Calculated properties

At the MACE-MPA-0 (machine-learned potential) level, BeCdZn2S4 (R3m) shows a min. optical phonon freq. at Γ (imag. as negative) of 42.90 cm-1. According to HISS, Ga$_4$NP$_2$Sb (P3m1, no. 156) has a min. optical phonon freq. at Γ (imag. as negative) of 50.00 cm-1. According to DFT (r2SCAN), Rb$_3$SbTe$_3$ (R3m, no. 160) has a min. optical phonon freq. at Γ (imag. as negative) of 38.23 cm-1. At the DFT (PBEsol) level, TaSc$_2$Mg (Cmmm, no. 65) shows a min. optical phonon freq. at Γ (imag. as negative) of 94.92 cm-1, a total EPC strength λ of 0.738 and a conduction-electron mean free path at 300 K of 2.817 nm. According to DFT-LDA, cubic K2SiH6 (Fm-3m) has a min. optical phonon freq. at Γ (imag. as negative) of 145.9 cm-1. According to rVV10, ScSeF (C2/m, no. 12) (+1.5% biaxial strain parallel to (001)) has a min. optical phonon freq. at Γ (imag. as negative) of 84.21 cm-1. At the DFT (r2SCAN) level, TiZrBa$_2$O$_6$ (Fm$\bar{3}$m, no. 225) (+1.5% axial strain along [111] at fixed cross-section) shows a min. optical phonon freq. at Γ (imag. as negative) of 70.60 cm-1, a one-third of the trace of the high-frequency dielectric tensor of 5.137, a direction-averaged n(0) of 2.267 and a Δn (n$_e$ − n$_o$) of 0.009. At the PET-OMat-S+D3(BJ) (machine-learned potential) level, ZnSiN$_2$ (zinc silicon nitride) (R$\bar{3}$m, no. 166) shows a min. optical phonon freq. at Γ (imag. as negative) of 101.8 cm-1, a lattice thermal conductivity (κ$_{xx}$ + κ$_{yy}$ + κ$_{zz}$)/3 at 300 K of 12.95 W/m-K, a lattice thermal conductivity κ$_⊥$ (normal to c) at 300 K of 15.74 W/m-K, a κ$_L$ along the c axis at 300 K of 7.375 W/m-K and an average lattice thermal conductivity of the isotopically pure crystal at 300 K of 13.32 W/m-K. At the DFT (r2SCAN) level, Zn$_3$Al (R$\bar{3}$m, no. 166) (-3% biaxial strain parallel to (0001)) shows a min. optical phonon freq. at Γ (imag. as negative) of 101.4 cm-1. At the DFT (PBEsol) level, In$_2$Cu$_2$MgS$_5$ (Cm, no. 8) (+1.5% biaxial strain parallel to (010)) shows a min. optical phonon freq. at Γ (imag. as negative) of 47.46 cm-1. At the hybrid DFT (HSE06) level, CaPN (P2$_1$/m, no. 11) shows a min. optical phonon freq. at Γ (imag. as negative) of 111.1 cm-1. At the DFT (PBEsol) level, MgZn4SSe4 (I-4m2) (on the lattice of CdZn4SSe4) shows a min. optical phonon freq. at Γ (imag. as negative) of 47.07 cm-1. According to DFT (PBEsol), Ca$_2$RbCsP$_2$ (P4mm, no. 99) has a min. optical phonon freq. at Γ (imag. as negative) of 50.92 cm-1, a one-third of the trace of the high-frequency dielectric tensor of 5.843 and a direction-averaged n(0) of 2.417. At the DFT (r2SCAN) level, CdHg$_4$SeTe$_4$ (R3m, no. 160) (+2.4% [11$\bar{2}$0]/[0001] shear strain) shows a min. optical phonon freq. at Γ (imag. as negative) of 14.85 cm-1. At the DFT (PBEsol) level, SnTi$_2$Zr$_2$Sb (I4mm, no. 107) shows a min. optical phonon freq. at Γ (imag. as negative) of 90.75 cm-1. At the DFT (r2SCAN) level, CdAl$_2$S$_4$ (cadmium thioaluminate) (P$\bar{4}$2m, no. 111) (in the MgAl$_2$S$_4$ lattice) shows a min. optical phonon freq. at Γ (imag. as negative) of 84.76 cm-1.